Computed values

Formula	Symmetry	Theory	Heat of formation [eV/atom]
RuNi	P3m1	DFT-PBEsol	0.1